Simulation summary

GGA-PBEsol run on PdCd [Pmma] finished: density of states within about 0.4 eV of the Fermi level = 0.325 states/eV per atom, Drude plasma energy (mean over directions) = 7.237 eV, resistivity times mean free path, ρλ (mean over directions) = 10.15 10⁻¹⁶ Ω m²
optB88-vdW run on Bi3Ni4PTe4 [P3m1] finished: density of states within about 0.4 eV of the Fermi level = 0.468 states/eV per atom
AM05 run on Ir3Si2 [C2/m] finished: density of states within about 0.4 eV of the Fermi level = 0.228 states/eV per atom
r²SCAN run on Ni3Ag2CuO6 [C2/m] finished: density of states within about 0.4 eV of the Fermi level = 0.222 states/eV per atom, spin polarisation near the Fermi level = 56.77 %, largest spin moment on one atom = 1.532 μB
GGA-PBEsol run on ordered SnHg2Se2.5Te0.5 [P3m1] finished: density of states within about 0.4 eV of the Fermi level = 0.174 states/eV per atom
HISS run on ordered Sn0.5Si2Ge1.5C [Imm2] finished: density of states within about 0.4 eV of the Fermi level = 0.093 states/eV per atom, energy of mixing from SnSi4Ge5 and SnSi4C5 in the Imm2 structure = 331.4 meV/atom
GGA-PBEsol run on Pt2IrCr3Zr6 [Cmmm] (remark: doubtful: it relaxed to a cell whose proportions differ from the given one's by over 8%) finished: density of states within about 0.4 eV of the Fermi level = 0.782 states/eV per atom, spin polarisation near the Fermi level = -25.06 %, highest zone-centre vibration of the computed cell = 246.3 cm⁻¹, largest spin moment on one atom = 0.764 μB, energy of mixing from Zr2CrPt and Zr2CrIr in the P4/mmm structure = -1.755 meV/atom
vdW-DF-cx run on MgCdB4 [Pmmm] finished: density of states within about 0.4 eV of the Fermi level = 0.209 states/eV per atom
GGA-PBEsol run on Si5C [P-6m2], -1% [1-100] uniaxial strain finished: density of states within about 0.4 eV of the Fermi level = 0.157 states/eV per atom, energy relative to the unstrained cell = 0.632 meV/atom, uniaxial stress, positive in tension = -1.288 GPa
PBEsol+SOC run on RuCaSrBaO6 [I-4] finished: density of states within about 0.4 eV of the Fermi level = 0.403 states/eV per atom, largest spin moment on one atom = 1.195 μB, largest orbital moment on one atom, in size = 0.061 μB
vdW-DF run on Co6Zn3SnPb2 [Immm] finished: density of states within about 0.4 eV of the Fermi level = 0.774 states/eV per atom, spin polarisation near the Fermi level = 0.83 %, largest spin moment on one atom = 0.363 μB
GGA-PBEsol run on ordered Ca4Sn0.5Ge0.5P [I4/mmm], under 3 GPa finished: density of states within about 0.4 eV of the Fermi level = 0.377 states/eV per atom
HISS run on Al6Pd4RuCo [I4/mmm] (remark: doubtful: the cells may be in different spin or electronic states, so their differences needn't come from the stated change) finished: density of states within about 0.4 eV of the Fermi level = 0.201 states/eV per atom, highest zone-centre vibration of the computed cell = 392.9 cm⁻¹
LDA run on Mo3SnSe8 [R-3] finished: density of states within about 0.4 eV of the Fermi level = 0.821 states/eV per atom, spin polarisation near the Fermi level = -5.77 %, largest spin moment on one atom = 0.651 μB
r²SCAN run on Ga2Y2Se [C2/m] finished: density of states within about 0.4 eV of the Fermi level = 0.224 states/eV per atom
r²SCAN+D3(BJ)-ATM run on Au4LaSr [Cmmm] (remark: doubtful: this method may have relaxed the cell to another structure than the given one) finished: density of states within about 0.4 eV of the Fermi level = 0.546 states/eV per atom
N12 run on TiRuHf2O8 [Cmmm], fixed Hf2ZrTiO8 cell finished: density of states within about 0.4 eV of the Fermi level = 0.286 states/eV per atom, spin polarisation near the Fermi level = -91.83 %, largest spin moment on one atom = 1.407 μB
r²SCAN run on TaNbNi [Ima2] finished: density of states within about 0.4 eV of the Fermi level = 0.915 states/eV per atom, highest zone-centre vibration of the computed cell = 333.8 cm⁻¹, energy of mixing from Ta2Ni and Nb2Ni in the I4/mcm structure = 2.448 meV/atom
r²SCAN+SOC run on Al8NiZr2 [P4/mmm] finished: density of states within about 0.4 eV of the Fermi level = 0.357 states/eV per atom
GGA-PBEsol run on HgAg2Li3At6 [P31m] finished: density of states within about 0.4 eV of the Fermi level = 0.217 states/eV per atom
GGA-PBEsol run on ordered Hf0.75Zr0.25GeSb [I4mm], under 2 GPa finished: density of states within about 0.4 eV of the Fermi level = 0.332 states/eV per atom
r²SCAN run on ordered Zn0.5Cd0.5Cu2O3 [Pmm2] finished: density of states within about 0.4 eV of the Fermi level = 0.311 states/eV per atom, shear modulus (Hill average) = 37.40 GPa, Young's modulus (Hill average) = 99.37 GPa, Poisson's ratio (Hill average) = 0.329, longitudinal speed of sound in a polycrystal = 4.674 km/s, transverse speed of sound in a polycrystal = 2.362 km/s
TM run on Sn8Cu2AgIn [I4/mmm] finished: density of states within about 0.4 eV of the Fermi level = 0.433 states/eV per atom
HSE06 run on Ti3MoNi2 [P4/mmm] finished: density of states within about 0.4 eV of the Fermi level = 0.732 states/eV per atom